Compound; Space group; Method; CIE 1976 lightness; CIE a*; Color parameter b*; Chroma (C*ab)
trigonal AlCu4GaLa2; P-3m1; r2SCAN; 81; -1; 11; 11
V4WMo4; I4/mmm; r2SCAN; 82; -1; 1; 2